Computed values

With harmonic transition-state theory on RPBE//rev-vdW-DF2, we obtain for the elementary step CH<sub>3</sub>C(CH<sub>3</sub>)N* + O* → CH<sub>3</sub>C(CH<sub>2</sub>)N* + OH* on Mo(321) a log10 of the forward reaction rate per site in s⁻¹ at unit coverages and 200 °C of -0.6, a log10 of the forward reaction rate per site in s⁻¹ at unit coverages and 300 °C of 1.7, a log10 of the forward reaction rate per site in s⁻¹ at unit coverages and 400 °C of 3.3 and a lg(k<sub>rev</sub>/s⁻¹) at 300 °C, site-normalised, unit coverages of 2.9.
With harmonic transition-state theory on r²SCAN+rVV10//rev-vdW-DF2, we obtain for the elementary step CHCHCHC* + * → CHCHC* + CH* on Ru(10-11) (remark: the same calculation in rev-vdW-DF2 missed its lab check on barriers) a log10(k<sub>1</sub>/s⁻¹), forward step, T = 200 °C of 5.1, a log10(k<sub>1</sub>/s⁻¹), forward step, T = 300 °C of 6.5, a log10(k<sub>1</sub>/s⁻¹), forward step, T = 400 °C of 7.5 and a lg(k<sub>rev</sub>/s⁻¹) at 300 °C, site-normalised, unit coverages of 0.0.
Calculations on the reaction CH2CHCHCH* + O* → CH2CHCHC* + OH* on Rh(111) with harmonic transition-state theory on rev-vdW-DF2 (remark: this method missed its lab check on barriers) yield a log10 of the forward reaction rate per site in s⁻¹ at unit coverages and 200 °C of 1.0, a log10 of the forward reaction rate per site in s⁻¹ at unit coverages and 300 °C of 3.2, a log10 of the forward reaction rate per site in s⁻¹ at unit coverages and 400 °C of 4.8 and a lg(k<sub>rev</sub>/s⁻¹) at 300 °C, site-normalised, unit coverages of 3.8.
With harmonic transition-state theory on optB88-vdW//rev-vdW-DF2, we obtain for Ir(211): cyclo[C(CH<sub>2</sub>)CHCHCHCH]* → cyclo[C(CH)CHCHCHCH]* + H* (remark: the same calculation in rev-vdW-DF2 missed its lab check on barriers) a log10(k<sub>1</sub>/s⁻¹), forward step, T = 200 °C of 4.2, a log10(k<sub>1</sub>/s⁻¹), forward step, T = 300 °C of 5.7, a log10(k<sub>1</sub>/s⁻¹), forward step, T = 400 °C of 6.8, a lg(k<sub>rev</sub>/s⁻¹) at 300 °C, site-normalised, unit coverages of 6.9 and a log10 of the reactive sticking probability at 300 °C of 0.0.